crystal; symmetry; functional; result
Eu3Ni6Si2; Im-3m; r²SCAN; bulk elastic modulus 97 GPa
orthorhombic I4K2LiNa; Imma; r2SCAN+rVV10; "3p-projected electron count per K site in the occupied bands 6.0; occupied K 3p band center relative to the valence band maximum -12.45 eV; 5p-projected electron count per I site in the occupied bands 5.7; occupied I 5p band center relative to the valence band maximum -0.86 eV"
tetragonal AuBa2GaRh; P4/nmm; r²SCAN; "4s-projected electron count per Ga site in the occupied bands 1.4; barycentre of the filled part of the Ga 4s band referenced to the Fermi energy -6.34 eV; 4p-projected electron count per Ga site in the occupied bands 2.4; barycentre of the filled part of the Ga 4p band referenced to the Fermi energy -2.27 eV"
triclinic Fe11Ga13O32; P-1; r2SCAN+U; "mean Bader charge on iron atoms 1.60 e; mean Bader charge on gallium atoms 1.95 e; mean Bader charge on oxygen atoms -1.34 e"
CsZnIn2Br5; I4/mcm; r2SCAN+rVV10; "5p-projected electron count per In site in the occupied bands 0.8; 4p-projected electron count per Br site in the occupied bands 5.5; occupied Br 4p band center relative to the valence band maximum -2.36 eV"
rhombohedral Cr3Mn3Te8; R-3m; r2SCAN+rVV10; "3d-projected electron count per Mn site in the occupied bands 5.4; barycentre of the filled part of the Mn 3d band referenced to the Fermi energy -3.89 eV; 3d-projected electron count per Cr site in the occupied bands 4.8; barycentre of the filled part of the Cr 3d band referenced to the Fermi energy -2.54 eV; 5s-projected electron count per Te site in the occupied bands 1.8; barycentre of the filled part of the Te 5s band referenced to the Fermi energy -11.49 eV"
monoclinic C16H12CdN2O8; P2/c; r2SCAN+rVV10 shifted to the HSE06 gap; "index of refraction at 589 nm for light polarized 11° from the c-axis 1.54; RI at 589 nm (vibration direction 26° from a) 1.80; RI at 589 nm (along b) 1.84"
K6NiSi2O8; P-1; r2SCAN+U; hole mass along an axis tilted 5° from [1−1−1] 30 mₑ
orthorhombic MgN14P8; Cmcm; HSE; calculated Eg 5.30 eV
hexagonal AlGaPt2Zn4; P-6m2; r²SCAN; "⟨V_Bader⟩(Pt) 24.7 Å³; ⟨V_Bader⟩(Zn) 13.4 Å³; ⟨V_Bader⟩(Ga) 14.0 Å³; ⟨V_Bader⟩(Al) 7.3 Å³"
orthorhombic Dy4O4Se3; Amm2; r²SCAN; "mh* (∥ b) 0.34 mₑ; hole effective mass along the a axis 0.71 mₑ; hole mass parallel to the c-axis 2.8 mₑ"
tetragonal AgNbPd6; P4/mmm; r²SCAN; "real part of the dielectric function at 633 nm -3.1; ε″(633 nm) 42"